r2SCAN run on Hg2SeS [Pna21] finished: formation energy = -0.2 eV per atom